| Crystal | Symmetry | System | Functional | Result |
|---|---|---|---|---|
| Zr2I3Cl | P21/m | - | r2SCAN+rVV10 | mass density 5.55 g cm⁻³; energy relative to competing phases 52 meV per atom; cohesive energy per atom 4.18 eV/atom |
| trigonal Ba6Pt11Si3 | P3m1 | spin-restricted | r²SCAN | mass density 11.03 g cm⁻³; cohesive energy per atom 5.36 eV/atom; electronic DOS g(EF) 0.45 per eV per atom |
| FeVF8 | C2/m | - | r2SCAN+U | mass density 2.84 g cm⁻³; energy relative to competing phases 7 meV per atom |
| orthorhombic Cd(NH2)I | Pmm2 | - | optB86b-vdW | mass density 4.60 g cm⁻³; energy relative to competing phases 24 meV per atom |